Simulation summary

Q: What does SevenNet-0 (machine-learned potential) give for Zr4TeSe3 (Pmm2) (remark: doubtful: the cell and its end members may not have kept one structure)?
A: The energy relative to the composition-weighted average of ZrTe and ZrSe in their Pnma forms is 26.73 meV/atom.

Q: What does mBEEF give for Zr2TeSe (Pmc21) (remark: doubtful: the cell and its end members may not have kept one structure)?
A: The energy relative to the composition-weighted average of ZrTe and ZrSe in their Pnma forms is 35.72 meV/atom.